vdW-DF predicts that a sheet of 2H-VS2 [P63/mmc] (2 layers) has a work function of 5.91 eV. PET-OMat-S (machine-learned potential) predicts that the cubic CoFe (110) surface [#221] (11.9 Å film) has a surface energy of 2.31 J/m2.